When the titanium–oxygen complex (Ti_Hf–O_i) in ferroelectric orthorhombic HfO2 (charge +2, at a 3-fold site of O, C1 symmetry, local vibrational mode: the highest of 2, mainly a stretch of O-O) is calculated with DFT-r2SCAN (remark: its lab check passed, but had no case like this), the harmonic isotopic frequency shift on replacing ¹⁶O with ¹⁸O at both O sites of the defect is -25.8 1/cm and the change in harmonic vibrational wavenumber when one ¹⁶O located 1.46 Å from the defect's oxygen is replaced by ¹⁸O is -23.1 1/cm. We ran DFT-r2SCAN on Mn on Ga's site next to interstitial N in wurtzite GaN [P63mc] (charge -1, Cs symmetry, local vibrational mode: the 3rd highest of 3, in a phonon gap) (remark: its lab check passed, but had no case like this) and found that its Δω_harm (¹⁴N → ¹⁵N at the defect N) is -5.4 1/cm and its change in harmonic vibrational wavenumber when one ¹⁴N lying 1.43 Å from the defect's nitrogen is replaced by ¹⁵N is -6.4 1/cm. We ran DFT-r2SCAN on the fluorine–hydrogen complex (F_O–H_i) in cubic O3Sc2 [#206] (charge -1, C1 symmetry, local vibrational mode: the 2nd highest of 3) and found that its Δω_harm (H→D at the defect) is -350.5 1/cm and its harmonic isotopic frequency ratio ω_H/ωD (D substituted for the H atom of the defect) is 1.389. When the boron–gallium complex (B_Al–Ga_Al) in aluminum nitride (AlN) (charge +1, C1 symmetry, local vibrational mode: the 2nd highest of 2) is calculated with DFT-r2SCAN, the ¹¹B→¹⁰B isotope shift of the harmonic frequency for the defect's B atom is 27.8 1/cm. We ran DFT-r2SCAN on the magnesium–titanium complex (Mg_Si–Ti_Si) in β-N4Si3 [#176] (charge -1, C1 symmetry, local vibrational mode: the 3rd highest of 4, mostly of atoms other than the defect's Mg, in a phonon gap) (remark: its lab check passed, but had no case like this) and found that its harmonic isotopic frequency shift on replacing ²⁴Mg with ²⁶Mg at the defect's Mg site is -0.9 1/cm. We ran DFT-r2SCAN on the hafnium–silicon complex (Hf_Zr–Si_Zr) in monoclinic O2Zr (charge -1, C1 symmetry, local vibrational mode: the 2nd highest of 2, mainly a stretch of O-Si) (remark: its lab check passed, but had no case like this; may lie within the host's longitudinal optical band) and found that its change in harmonic wavenumber when the defect's silicon-28 atom is replaced by silicon-30 is -6.2 1/cm and its ¹⁶O → ¹⁸O isotope shift of the harmonic frequency for an O atom 1.66 Å from the defect Si atom is -31.2 1/cm. We ran DFT-r2SCAN on the beryllium–lithium complex (Be_Ga–Li_i) in gallium arsenide (GaAs) (charge 0, C3v symmetry, local vibrational mode: the 2nd highest of 4, 2-fold degenerate) (remark: may depend on the cell's size and k-points) and found that its harmonic isotope shift for ⁷Li → ⁶Li substitution at the defect Li site is 2.8 1/cm. We ran DFT-r2SCAN on the carbon–strontium complex (C_O–Sr_Hf) in hafnium zirconium oxide (HfZrO4) [#7] (polar orthorhombic phase, Hf and Zr in alternate (001) planes, charge -2, at a 4-fold site of O, C1 symmetry, local vibrational mode: the only one, an asymmetric Zr-C-Hf stretch) (remark: its lab check passed, but had no case like this) and found that its change in harmonic wavenumber when the defect's carbon-12 atom is replaced by carbon-13 is -29.3 1/cm. We ran DFT-r2SCAN on a vacancy of O next to interstitial H in wurtzite BeO [P63mc] (charge -1, Cs symmetry, local vibrational mode: the 3rd highest of 3) and found that its Δω_harm (H→D at the defect) is -383.6 1/cm and its harmonic isotopic frequency ratio ω_H/ωD (D substituted for the H atom of the defect) is 1.345. We ran DFT-r2SCAN on the carbon–magnesium complex (C_B–Mg_B) in h-BN [#194] (at the measured lattice, charge +1, C1 symmetry, local vibrational mode: the only one, mainly a stretch of N-C) (remark: may lie within the host's longitudinal optical band) and found that its isotopic shift in harmonic frequency on replacing ¹⁴N with ¹⁵N at a site 1.31 Å from the defect's C is -12.4 1/cm. We ran DFT-r2SCAN on Cl on Se's site next to N on Se's site in 2H-WSe2 [P63/mmc] (2H polytype, at the measured lattice, charge 0, C3v symmetry, local vibrational mode: the 2nd highest of 3) and found that its Δω_harm (¹⁴N → ¹⁵N at the defect N) is -17.7 1/cm and its Δω (³⁵Cl → ³⁷Cl), harmonic, at the defect's Cl atom is -0.7 1/cm. We ran DFT-r2SCAN on the silicon–oxygen complex (Si_In–O_i) in bixbyite In2O3 [#206] (charge +2, C1 symmetry, local vibrational mode: the 3rd highest of 5) (remark: its lab check passed, but had no case like this) and found that its harmonic ¹⁶O → ¹⁸O isotope shift for the defect O atom is -1.8 1/cm and its change in harmonic wavenumber when the defect's silicon-28 atom is replaced by silicon-30 is -4.3 1/cm. We ran DFT-r2SCAN on N on O's site next to a vacancy of Al in θ-Al2O3 [C2/m] (charge 0, at a 3-fold site of O, Cs symmetry, local vibrational mode: the only one, mainly a stretch of O-N) (remark: its lab check passed, but had no case like this) and found that its Δω_harm (¹⁴N → ¹⁵N at the defect N) is -24.6 1/cm and its ¹⁶O → ¹⁸O isotope shift of the harmonic frequency for an O atom 1.28 Å from the defect N atom is -34.4 1/cm.